DFT results

When a substitutional vanadium impurity at the zirconium site in baddeleyite (ZrO$_{2}$) is calculated with r²SCAN with HSE06 band edges (remark: this method missed its lab check), the highest stable defect charge state is 1 e and the lowest stable charge state is -2 e.
When wurtzite AlN with B on 12.5% of the cation sites and Gd on 12.5% of the cation sites (stress-free, one quasi-random Al36B6Gd6N48 cell, single domain) is calculated with DFT-PBEsol (remark: the same calculation in r2SCAN+rVV10 missed its lab check), the piezoelectric coefficient d$_{33}$ is 10.4 pm/V, the piezoelectric coefficient d$_{31}$ is -4.7 pm/V, the piezoelectric coefficient d$_{15}$ is -6.1 pm/V and the effective thin-film piezoelectric constant d33,f, clamped in plane, along c is 6.08 pm/V.
We ran a collision-limit estimate on CCSD(T)//PBE0-D3(BJ) on the gas-phase reaction SnCl3(NMe2) → SnCl2(NMe2) + Cl (remark: not checked against measurements) and found that its log10 of the upper-bound first-order rate constant (s⁻¹) in the high-pressure limit at 200 °C is -17.9, its log10 of the upper-bound first-order rate constant (s⁻¹) in the high-pressure limit at 300 °C is -11.7 and its log10 of the upper-bound first-order rate constant (s⁻¹) in the high-pressure limit at 400 °C is -7.3.
When substitutional Sc_Hf defect at the (100) 180° domain wall of Pca2_1 HfO$_{2}$ (with the tetragonal pattern kept and the polar layers in register, charge -1, defect at (0, 0, 0) of the non-polar parent's cell, one defect per 51 Å² of wall, wall moving with oxygen staying in its cation tetrahedron) is calculated with LDA on r²SCAN+rVV10 geometries (remark: not checked against measurements; depends on the cell's width), the pristine-wall migration barrier for the same area of wall is 0.316 eV.